Calculated properties

Calculations on SnPb<sub>4</sub>Te<sub>5</sub> [I4/mmm, tetragonal] with PBEsol yield a Debye temperature (elastic) of 192.9 K.
Calculations on PdKRbCl<sub>4</sub> [Pmmm, orthorhombic] with PBEsol yield a Debye temperature (elastic) of 173.7 K.
Calculations on Ga2Al5As5Sb2 [R3m] with PBEsol yield a Debye temperature (elastic) of 332.4 K.
Calculations on BiNi<sub>2</sub>LaC [Cmcm, orthorhombic] with PBEsol yield a Debye temperature (elastic) of 275.6 K.
Calculations on AuSr<sub>2</sub>P [R-3m, rhombohedral] with PET-MAD-S 1.6 (machine-learned potential) yield a Debye temperature (elastic) of 208.0 K.
With PBEsol, we obtain for IrCoZr<sub>2</sub>La [Cmcm, orthorhombic] a Debye temperature (elastic) of 234.7 K.
Calculations on PtFrCl<sub>6</sub> [R-3m, rhombohedral] with PBEsol yield a Debye temperature (elastic) of 85.19 K.
With PBEsol, we obtain for CuAu-ordered copper indium sulfide [P-4m2, tetragonal] a Debye temperature (elastic) of 283.6 K. Measurements on CuInS2 (I-42d) find a Debye temperature of 264 K (bulk).
With PBEsol, we obtain for Hf6ZnAg5 [Cmm2] a Debye temperature (elastic) of 257.8 K.
Calculations on Pb<sub>3</sub>Si<sub>5</sub> [Cm, monoclinic] with PBEsol yield a Debye temperature (elastic) of 247.8 K.
Calculations on RhNaCs<sub>2</sub>I<sub>4</sub>Br<sub>2</sub> [C2/m, monoclinic] with PBEsol yield a Debye temperature (elastic) of 94.00 K.
Calculations on In<sub>3</sub>Sc<sub>2</sub>YTeS<sub>5</sub> [Cm, monoclinic] with MACE-MPA-0 (machine-learned potential) yield a Debye temperature (elastic) of 175.7 K.
With PBEsol, we obtain for InLa<sub>3</sub>S<sub>6</sub> [R3, rhombohedral] a Debye temperature (elastic) of 210.7 K.
With PBEsol, we obtain for SnZnCu<sub>2</sub>Se<sub>3</sub>Te [Cm, monoclinic] a Debye temperature (elastic) of 235.4 K.
With PBEsol, we obtain for Ge<sub>2</sub>SnS<sub>2</sub>Te [P3m1, trigonal] (remark: doubtful: it relaxed to a cell whose proportions differ from the given one's by over 8%) a Debye temperature (elastic) of 251.7 K.
Calculations on Ba2MgS2Cl2 [I4/mmm] with PBEsol yield a Debye temperature (elastic) of 247.8 K.
With PBEsol, we obtain for HfVTi2N4 [Pmm2] a Debye temperature (elastic) of 669.8 K.
Calculations on CdSr<sub>2</sub>B<sub>2</sub>O<sub>6</sub> [C2/m, monoclinic] with HISS yield a Debye temperature (elastic) of 433.6 K.
With PBEsol, we obtain for W2RuNi [Pmm2] a Debye temperature (elastic) of 373.1 K.
Calculations on cotunnite-type lead bromide [Pnma, orthorhombic] with PBEsol yield a Debye temperature (elastic) of 112.4 K.
Calculations on LiInP [P-3m1] with PBEsol yield a Debye temperature (elastic) of 341.6 K.
Calculations on YNaSSe [R3m, rhombohedral] with HISS yield a Debye temperature (elastic) of 319.1 K.
With PBEsol, we obtain for KSbTe<sub>2</sub> [C2/c, monoclinic] a Debye temperature (elastic) of 108.6 K.
Calculations on Zr2CO [R-3m] with HSE06 yield a Debye temperature (elastic) of 603.1 K.
Calculations on RaMgAsH [P3m1] with PBEsol yield a Debye temperature (elastic) of 245.4 K.
With PBEsol, we obtain for In4Bi3Se [I-42m] a Debye temperature (elastic) of 121.8 K.
With HSEsol, we obtain for SrH4O2BrCl [Cm] a Debye temperature (elastic) of 144.8 K.
With PBEsol, we obtain for Bi<sub>2</sub>BeCs<sub>4</sub> [R-3m, rhombohedral] a Debye temperature (elastic) of 89.69 K.
Calculations on Al<sub>2</sub>ScIn<sub>2</sub>N<sub>5</sub> [R3m, rhombohedral] with PBEsol yield a Debye temperature (elastic) of 494.5 K.
With PBEsol, we obtain for WRuAl2 [I4/mmm] a Debye temperature (elastic) of 347.0 K.
Calculations on Pb<sub>2</sub>SSe [C2/m, monoclinic] with PBEsol yield a Debye temperature (elastic) of 216.9 K.
Calculations on InAu<sub>5</sub> [C2/m, monoclinic] with PBEsol yield a Debye temperature (elastic) of 134.0 K.